First-principles data

We ran LAK on CdI2-type magnesium iodide (space group P$\bar{3}$m1, trigonal) and found that its cell length a is 4.223 Å and its lattice parameter c is 7.014 Å. In experiments on MgI2 (P-3m1), a = 4.157 Å (CdI2 type).